| Formula | Space group | Method | Result |
|---|---|---|---|
| Na2PtSe2 | Cmc21 | DFT-HSE06 | computed band gap 1.83 eV |
| CsRbHfCl6 | P-31c | r²SCAN+rVV10 | electron density of states mass 9.8 m_e; effective density of conduction states at 300 K 7.6e+20 per cm³; distance to the next conduction band 0.00 eV; hole mass 5.5 m_e; hole density of states mass 9.2 m_e; effective density of valence states at 300 K 7e+20 per cm³ |
| C12H10CdN2O8 | P2/c | r²SCAN+rVV10 | elastic constant (C46) -0.2 GPa |
| V2Sr3H2O5 | Immm | DFT-r2SCAN | elastic constant (C44) 95.3 GPa; elastic constant (C55) 65.6 GPa; elastic constant (C66) 71.0 GPa |